Within r2SCAN+SOC, In2AgAu3Sn3 (P3m1) (remark: doubtful) is found to have a mean density of states in a window of roughly ±0.2 eV centred on EF of 0.290 states/eV per atom.
Au6SbTa (No. 123) (lattice parameters set to TaPd6Sb values) was studied in WC, where its mean density of states in a window of roughly ±0.2 eV centred on EF equals 0.611 states/eV per atom.
FeRu2Ti3 (No. 123) was studied in r2SCAN, where its mean density of states in a window of roughly ±0.2 eV centred on EF equals 0.235 states/eV per atom.
Within r2SCAN, CuGaInPt (No. 216) is found to have a mean density of states in a window of roughly ±0.2 eV centred on EF of 0.233 states/eV per atom and an average electron speed at the Fermi level of 11.40 10⁵ m/s.